| crystal | symmetry | system | theory | remark | ΔH$_{f}$ [eV atom⁻¹] | expt. |
|---|---|---|---|---|---|---|
| Mo$_{2}$Nb$_{2}$C$_{3}$ | R$\bar{3}$m | (2,2) superlattice | r2SCAN | - | -0.26 | - |
| Al$_{2}$Ti$_{2}$PtRh$_{2}$ | P2$_{1}$/m | (2,2) superlattice | PBEsol | - | -0.80 | - |
| CuBaSeF | P4/nmm | - | r2SCAN | doubtful: it includes the strain energy of another functional's geometry | -2.26 | - |
| Sr2VO3 | P-3m1 | - | r²SCAN+D3(BJ) | not the ground state; doubtful: it includes the strain energy of another functional's geometry | -2.67 | - |
| Na2TiCrSe4 | P2/m | - | LDA | doubtful: it includes the strain energy of another functional's geometry | -0.91 | - |
| MoNbSe$_{4}$ | R3m | (1,1) superlattice | r²SCAN+D3(BJ) | - | -0.86 | - |
| FeSrO$_{2}$ | Cmcm | - | SCAN+rVV10 | doubtful: it includes the strain energy of another functional's geometry | -2.25 | - |
| Zn$_{2}$Ru$_{2}$Y$_{4}$BC | P4/mmm | (1,1) superlattice | r²SCAN-L | doubtful: it includes the strain energy of another functional's geometry | -0.40 | - |
| Y2N | P63mc | - | PET-OMat-S (machine-learned potential) | - | -1.13 | - |
| TaNbS4 | P-3m1 | 1 + 1 superlattice | rVV10 | - | -1.14 | - |
| Y$_{2}$La$_{2}$GePTe$_{2}$ | Cmmm | (1,1) superlattice | HSE06 | - | -1.50 | - |
| Cu$_{2}$BeSiS$_{4}$ | Amm2 | - | SCAN | doubtful: it includes the strain energy of another functional's geometry | -0.67 | - |
| Zr2TeSe | Pmc21 | - | MACE-MPA-0 (machine-learned potential) | - | -1.03 | - |
| B19 IrW | - | - | LDA | doubtful: it includes the strain energy of another functional's geometry | -0.31 | - |
| Mo$_{2}$C | P$\bar{3}$m1 | - | r²SCAN+SOC | - | -0.10 | Mo2C (phase not stated): formation enthalpy -10.9 kcal/mol (298 K) |
| InCuPt$_{2}$ | I4/mmm | - | PBEsol | - | -0.38 | - |
| A15 SnMo$_{3}$ | Pm$\bar{3}$n | - | PET-MAD-S 1.6 (machine-learned potential) | - | 0.04 | - |
| CdKRbO$_{2}$ | I4mm | - | PBEsol | - | -1.12 | - |
| SiGeS4 | Pc | 2 + 2 superlattice | HSE06 | - | -0.53 | - |
| Al$_{2}$Ni$_{4}$Ir$_{2}$C | P4/mmm | - | PBEsol | - | -0.38 | - |
| Ta4MnP | P4/mcc | - | HSE06 | doubtful: it includes the strain energy of another functional's geometry | -0.10 | - |
| AgNi$_{4}$Hf | F$\bar{4}$3m | - | r2SCAN | - | -0.32 | - |
| SnTiS$_{4}$ | C2/m | - | HSE06+D3(BJ) | doubtful: it includes the strain energy of another functional's geometry | -0.99 | - |
| MnCrTi | I4mm | - | SCAN+rVV10 | - | 0.02 | - |